{"formula": "RbIn4I5", "sg": "I4/m", "case": "+1.5% biaxial strain in the (001) plane", "xc": "r²SCAN", "lowest zone-center optical phonon frequency (negative if imaginary) [1/cm]": 13.64}
{"formula": "TiNbVW", "sg": "F-43m, no. 216", "case": "-1.5% biaxial strain parallel to (001)", "xc": "vdW-DF3-opt2", "lowest zone-center optical phonon frequency (negative if imaginary) [1/cm]": 158.2}
{"formula": "VCrW", "sg": "I4mm, no. 107", "xc": "r²SCAN", "lowest zone-center optical phonon frequency (negative if imaginary) [1/cm]": 213.8}
{"formula": "SrMgAu2Ga2", "sg": "P-3m1, no. 164", "xc": "r²SCAN", "lowest zone-center optical phonon frequency (negative if imaginary) [1/cm]": 56.71}